Simulation summary

formula & space group & case & functional & remark & result \\
\hline
pyrrolidine adsorbed on hydroxylated α-Al2O3(0001), with 15.3 bridging OH per nm² & - & non-dissociative adsorption, θ = 0.73 nm⁻² & r2SCAN+rVV10 & - & net Bader charge on the adsorbate 0.05 e; vacuum level shift on adsorption -0.31 eV \\
amorphous phase of In-Ga-Zn-O with 2:1:1 cation stoichiometry & - & O atom (bonded to 2 In and 1 Ga; to 2 In, 1 Ga and 1 Zn without the defect; 3.91 Å from the defect) at interstitial H (charge +1; as a hydroxyl; nearest metals Ga at 2.3 Å, In at 2.4 Å, Ga at 2.5 Å, Ga at 2.8 Å and In at 3.0 Å) & r²SCAN & such values missed their lab check; a learned potential made the glass & quadrupole coupling C_Q of ¹⁷O 5.27 MHz; field-gradient asymmetry η 0.42 \\
tungsten & - & substitutional Ir impurity & GGA-PBEsol & this method missed its lab check & change in formation energy at a hydrostatic volume change of -1.5% -41 meV; change in formation energy at a hydrostatic volume change of +1.5% 38 meV; change in formation energy at -2% biaxial strain in the (110) plane -84 meV; change in formation energy at +2% biaxial strain in the (110) plane 43 meV; change in formation energy at -1% strain under uniaxial stress along [100] -21 meV; change in formation energy at +1% strain under uniaxial stress along [100] 3 meV \\
Co(EtCp)2 adsorbed on Al/Co-terminated CoAl(110) & - & - & optB88-vdW//rev-vdW-DF2 & the same calculation in rev-vdW-DF2 missed its lab check & adsorption energy (negative if bound) -1.65 eV; formation energy (against Co(s), CH4(g) and H2(g)) 12.84 eV \\
the reaction CCO* → C2* + O* on Mo(111) & - & - & optB88-vdW//rev-vdW-DF2 & the same calculation in rev-vdW-DF2 missed its lab check & activation barrier from the adsorbed reactant 0.63 eV \\
cleavage of fluorine from surface-bound SiF2I, with SiFI and F both staying adsorbed, on NiSi2(111) terminated by silicon & - & - & harmonic transition-state theory on optB88-vdW//rev-vdW-DF2 & the same calculation in rev-vdW-DF2 missed its lab check on barriers & log10 of the forward rate constant in s⁻¹ (200 °C) 1.7; log10 of the forward rate constant in s⁻¹ (300 °C) 3.6; log10 of the forward rate constant in s⁻¹ (400 °C) 5.0; log10 of the backward rate constant in s⁻¹ (300 °C, per site at unit coverages) 4.7 \\
amorphous silicon oxycarbide with 9% C and no H (modelled as Si42C10O64) & - & one CH4 molecule, at one cell's bottleneck, in a ring of 9 Si and 9 O atoms, centred 2.44 Å from the nearest atom of the undisturbed glass, closest contact H to O 2.21 Å & r2SCAN+rVV10 & not checked against measurements; the glass is a bond-switching model & barrier to permeation (highest point of the easiest path through the glass, relative to the free gas) 0.61 eV; barrier to diffusion (highest point of the easiest path through the glass, relative to the lowest site) 0.95 eV; zero-point correction to the barrier to permeation 0.12 eV \\
slab model of the orthorhombic Pca21 Hf0.5Zr0.5O2 (001) surface (free-standing, 2 cation layers) & - & polar c axis, alternating Hf/Zr layers, bare surfaces named for the polarization before relaxation & one-shot HSE06 on r2SCAN+rVV10 orbitals and geometries & not checked against measurements & energy of the crystal that it was cut from relative to the bulk monoclinic (P21/c) phase 66.7 meV per cation \\
hydroxylated monoclinic HfO2(-111), with 2.3 terminal OH and 2.3 bridging OH per nm² & - & Se atom (in HSe; bonded to H, and to Hf of the surface; accepting an H bond from O) of reacted H2Se (split into HSe (on Hf) and H (on O)), coverage 0.76 per nm² & r2SCAN on r2SCAN+rVV10 geometries & other products may be lower & Bader charge of Se (ground state) -0.53 e; Bader charge of Se (with the core hole, counting its charge) -0.15 e; adsorbate's gain of Bader electrons with the core hole (which overstates the charge transfer) 0.29 \\
the gas-phase reaction [WCl5]2 → 2 WCl5 & - & - & ωB97M-V//PBE0-D3(BJ) & not checked against measurements; a ground state's spin is unsure; spin-orbit coupling is treated only roughly & dissociation enthalpy at 298 K 71.5 kJ/mol; Gibbs energy of reaction at 298 K and 1 bar 12 kJ/mol; Gibbs energy of reaction at 500 K and 1 bar -29 kJ/mol; Gibbs energy of reaction at 700 K and 1 bar -68 kJ/mol \\
bare Ru(0001) surface & - & full inhibitor layer of hexafluoroacetylacetone (enol) (bound by Hhfac → C5HO2F6* + ½ H2), in-plane cell area 1.57 nm², areal density of 2.5 molecules/nm² & r2SCAN+rVV10 & - & work function 5.46 eV \\
Ca3Zr2O7 member of the Ruddlesden-Popper homologous series & - & (001) film at -2% biaxial strain, space group Cmc21, the ideal Ruddlesden-Popper cell's axes a ≤ b, single domain at 0 K and fixed strain & GGA-PBEsol & not checked against measurements & permittivity between fields of ±1 MV/cm (normal to the film) 30.3; polarization induced by 1 MV/cm (normal to the film) 2.59 μC/cm²; energy density stored at 1 MV/cm (normal to the film) 1.30 J/cm³ \\
a Si dangling bond (backed by two Si and one O) near the interface of Al2O3 on Si(001) & - & 0.6 Å into the Si from interface 1, the upper (001) face of Si against Al2O3, total charge 0, reaction: Si-H + H2O → Si-OH + H2 & RPBE & one path at one site in one model; not checked against measurements & forward barrier 1.22 eV; reverse barrier 1.20 eV; reaction energy (final less initial state) 0.02 eV \\
a-InGaZnO (In:Ga:Zn = 10:1:1) with one O atom replaced by F & - & O site originally coordinated by four In atoms at 2.15, 2.15, 2.21 and 2.21 Å & HSE06 (relaxed in HSE06) & a learned potential made the glass; not checked against measurements; one site in one model & reaction energy of filling the O vacancy (negative if favourable) (from ½F2, charge 0 when empty and +1 when filled, Fermi level at the conduction band minimum) -4.51 eV; reaction energy of filling the O vacancy (negative if favourable) (from ½F2, charge +2 when empty and +1 when filled, Fermi level at the conduction band minimum) -4.87 eV \\
α-silicon nitride & #159 & Ca replacing Si, 6c Wyckoff site, 4 N neighbors, mean distance 1.74 Å & r2SCAN with HSE06 band edges + a polaron self-interaction correction & - & zero phonon line (electron capture at charge -1) 3.01 eV; relaxation energy (electron capture at charge -1) 0.86 eV; mean phonon energy (electron capture at charge -1) 91 meV; lower bound on the Huang Rhys factor (electron capture at charge -1) 9.5; classical barrier to nonradiative capture (electron capture at charge -1) 1.33 eV; emission width at 300 K (electron capture at charge -1) 0.68 eV \\
slab of Si(111) in which every first-layer atom is bonded to one CH3 & - & etch step (*Si)3Si(CH3) + HF(g) + H2O(g) → (*Si)2SiF(CH3) + *SiH + H2O(g) (HF breaking the Si-Si back bond, with H2O as the proton's relay), in-plane cell area of 1.15 nm² & HSE06-D3(BJ)//r2SCAN+rVV10 & its k-points omit Γ, so the gap may be too wide & calculated gap of the thin slab with its surface states (before the step) 1.81 eV; highest occupied level of the slab (before the step, relative to vacuum) -4.38 eV; lowest unoccupied level of the slab (before the step, relative to vacuum) -2.57 eV; calculated gap of the thin slab with its surface states (at the transition state) 1.80 eV; calculated gap of the thin slab with its surface states (after the step, with any gaseous product gone) 1.88 eV; highest occupied level of the slab (after the step, with any gaseous product gone, relative to vacuum) -4.51 eV \\
amorphous SiO2 with 4.1 OH per 100 Å² of surface & - & reaction O-H* + Si(nBu)(OH)3 → O-Si(nBu)(OH)2* + H2O (Si(nBu)(OH)3 = butyltrihydroxysilane), 10 Pa gas pressure, 1.45 nm² cell & transition-state theory on rev-vdW-DF2//r2SCAN+rVV10 & this method missed its lab check on sticking probabilities; one patch of a glass that a learned potential made; the slab has a lower form; with estimated vibrations & log10 of the rate constant of the reaction from the adsorbed state in s⁻¹ (250 °C) 1.2 \\
an N dangling bond (backed by three Ga) with added H near the interface of SiO2 on the polar faces of GaN & - & 1.1 Å into the GaN from interface 2, the N face, (000-1), of GaN against SiO2 & HISS & one site in one model; a lower structure may be missing; not checked against measurements & binding energy (positive if bound) relative to a free H atom (charge 0 before and after) 5.03 eV; binding energy (positive if bound) relative to a free H atom (Fermi level at the VBM of GaN) 5.03 eV; binding energy (positive if bound) relative to a free H atom (Fermi level at mid-gap of GaN) 5.03 eV; binding energy (positive if bound) relative to a free H atom (Fermi level at the CBM of GaN) 3.02 eV \\
hydroxyl-terminated bixbyite In2O3(111) (3.4 bridging OH nm⁻²) with an additional 1.1 HCl nm⁻² adsorbed & - & cell area 1.78 nm² & r2SCAN+rVV10 & a rebuilt layer, which a real surface needn't reach; from a provisional projection & mean ICOHP of the intact back bonds to In before the modification (surface O bonded to 1 H of the added atoms) -4.17 eV; mean ICOHP of the intact back bonds to In after the modification (surface O bonded to 1 H of the added atoms) -2.54 eV \\
a single Mo adatom on two layers of pseudomorphic Pt on Ir(111) & - & - & GGA-PBEsol & the same calculation in r2SCAN+rVV10 missed its lab check on metal adatoms; functionals disagree on its spin; the added element's arrangement is assumed & adsorption energy from the free atom (negative if bound) -4.581 eV \\
Rh & Fm-3m & I migration by the interstitial mechanism, on the way I takes a site of Rh and pushes that atom out & r2SCAN + harmonic transition-state theory & not checked against measurements; the small cell strains the interstitial, raising its energy; the small cell strains the saddle, raising its energy; one saddle of the network is mostly a move of host atoms, with an assumed prefactor; the barrier differs much at the rougher settings that chose the path; most of the impurity would be trapped at vacancies, so a measured diffusivity would be lower & log10 of the diffusivity in m²/s (100 °C) -17.7; log10 of the diffusivity in m²/s (400 °C) -12.7; log10 of the diffusivity in m²/s (800 °C) -10.4; activation energy of diffusion (Arrhenius slope at 400 °C) 0.83 eV; log10 of the diffusion prefactor D0 in m²/s (400 °C) -6.5 \\
O vacancy in the near-interface region of SiO2 on polar-face 4H-SiC & - & 3.1 Å into the amorphous SiO2 from interface 1, the Si face, (0001), of 4H-SiC against SiO2, total charge 0, reaction: Si-Si + H2 → Si-H + H-Si & r²SCAN & one path at one site in one model; only H's modes are counted; not checked against measurements & zero-point correction to the forward barrier (with hydrogen) -0.046 eV; zero-point correction to the forward barrier (with deuterium) -0.033 eV; zero-point correction to the reverse barrier (with hydrogen) -0.128 eV; zero-point correction to the reverse barrier (with deuterium) -0.090 eV; zero-point correction to the reaction energy (with hydrogen) 0.082 eV; zero-point correction to the reaction energy (with deuterium) 0.058 eV \\
antiparallel bilayer of WSi2N4 on MoSi2N4 midway between AbBcBbA BaAcAaB and AbBcBbA CbBaBbC stacking & - & site order bottom to top, uppercase = anion, coherently strained layers & HSE06-D3(BJ) on r2SCAN+rVV10 geometries & not checked against measurements & electrostatic potential step (vacuum above minus below) 0.1 mV \\
zinc telluride & - & Ru at an interstitial site & r2SCAN+rVV10 with HSE06 band edges & a lower state may be missing; a charge may not be stable; a further charge may be stable & lowest stable charge -2 e \\